{"compound": "an extra Sn atom in amorphous ZrO2", "system": "charge +4, mean over cells' lowest sites", "method": "r2SCAN meta-GGA", "remark": "this method missed its lab check; a learned potential made the glass", "NN distance around Sn [Å]": 2.01}